First-principles data

Calculations on rock-salt CdTe in Fm-3m with DFT (PBE) yield a ΔH_f of -0.3 eV per atom. Experimentally, CdTe (ZnS type, F-43m) has a formation enthalpy of -24.33 kcal/mol (298 K).
With DFT (PBE), we obtain for CGd3In in Pm-3m, No. 221 a ΔH_f of -0.5 eV per atom.
Calculations on ZrTi4N5 in R-3m with PET-OMAD-S (machine-learned potential) yield a ΔH_f of -1.9 eV per atom.
With DFT (PBE), we obtain for sodium lanthanum titanate in Amm2, No. 38 a ΔH_f of -3.1 eV per atom.
With DFT (PBEsol), we obtain for ordered MgSe0.25Te0.75 in P-4m2, No. 115 a ΔH_f of -0.9 eV per atom.
With SevenNet-0 (machine-learned potential), we obtain for AuCdCe4Cu2 in Pmmm, No. 47 a ΔH_f of -0.2 eV per atom.
Calculations on B6C6CeLu in R3m, No. 160 with PW91 (remark: doubtful: it includes the strain energy of another functional's geometry) yield a ΔH_f of -0.1 eV per atom.
With SevenNet-0 (machine-learned potential), we obtain for AgIn2 in I4/mmm, No. 139 a ΔH_f of 0.0 eV per atom.
Calculations on B2Ga3Sb5 in R3m, No. 160 with DFT (PBEsol) yield a ΔH_f of 0.2 eV per atom.
With DFT (PBEsol), we obtain for ordered Ta0.5Nb0.5C in P-6m2, No. 187 a ΔH_f of -0.4 eV per atom.
Calculations on CdGaS4Sb in I-4, No. 82 with revPBE (remark: doubtful: it includes the strain energy of another functional's geometry) yield a ΔH_f of -0.3 eV per atom.
Calculations on sodium tetrafluoroantimonate(III) in R-3m, No. 166 with rev-vdW-DF2 (remark: doubtful: it includes the strain energy of another functional's geometry) yield a ΔH_f of -2.4 eV per atom.
Calculations on AsRbSe2Sr3 in P4/mmm, No. 123 with r2SCAN meta-GGA yield a ΔH_f of -1.5 eV per atom.
Calculations on MgO2Pb in P4mm, No. 99 with rev-vdW-DF2 yield a ΔH_f of -1.8 eV per atom.
Calculations on InSnTe2 in P4/mmm with DFT-LDA (remark: doubtful: it includes the strain energy of another functional's geometry) yield a ΔH_f of -0.3 eV per atom.
Calculations on a freestanding sheet of BeCSeSi with DFT (PBE) yield a ΔH_f of 0.3 eV per atom.
Calculations on NbO4Zr in P21/m, No. 11 with DFT (PBEsol) yield a ΔH_f of -3.0 eV per atom.
Calculations on ordered Sc0.8Ga0.2N in R-3m, No. 166 with MACE-MPA-0+D3(BJ) (machine-learned potential) yield a ΔH_f of -1.7 eV per atom.
With LAK, we obtain for Ge2SnTe3 in P4/mmm, No. 123 (remark: doubtful: it includes the strain energy of another functional's geometry) a ΔH_f of 0.1 eV per atom.
With SevenNet-l3i5 (machine-learned potential), we obtain for CuInSn in P3m1, No. 156 a ΔH_f of 0.1 eV per atom.
With PBE+D3(BJ), we obtain for 1T-iridium ditelluride a ΔH_f of -0.3 eV per atom.
Calculations on YAg2GaH8 in I-4 with DFT (PBEsol) yield a ΔH_f of 0.0 eV per atom.
With PBE+rVV10L, we obtain for Ba3C2Sn2Zr3 in P-4m2, No. 115 (remark: doubtful: it includes the strain energy of another functional's geometry) a ΔH_f of 0.0 eV per atom.
Calculations on IrNi2AgAl4 in P4/mmm with DFT-LDA yield a ΔH_f of -0.6 eV per atom.
Calculations on ordered Sn0.5Ge0.5Se0.5Te0.5 in R3m, No. 160 with SCAN (remark: doubtful: it includes the strain energy of another functional's geometry) yield a ΔH_f of -0.2 eV per atom.
With PET-OMAD-S (machine-learned potential), we obtain for RuPdGe2 in Pmc21 a ΔH_f of -0.4 eV per atom.
With r2SCAN meta-GGA, we obtain for Hf4N5Nb in R-3m, No. 166 a ΔH_f of -1.7 eV per atom.
Calculations on Sb2Se2SnTe2 in R3m, No. 160 with DFT-LDA yield a ΔH_f of -0.2 eV per atom.
Calculations on BGaNP in P3m1, No. 156 with DFT-LDA (remark: doubtful: it includes the strain energy of another functional's geometry) yield a ΔH_f of -0.5 eV per atom.
Calculations on Co11Ge5Mn2V2 in R-3m, No. 166 with DFT (PBE) yield a ΔH_f of -0.2 eV per atom.
Calculations on BiInSb2 in P-4m2, No. 115 with DFT (PBE) (remark: doubtful: it includes the strain energy of another functional's geometry) yield a ΔH_f of 0.1 eV per atom.
With vdW-DF-cx, we obtain for LiS2Sc in R-3m, No. 166 (remark: doubtful: it includes the strain energy of another functional's geometry) a ΔH_f of -2.1 eV per atom.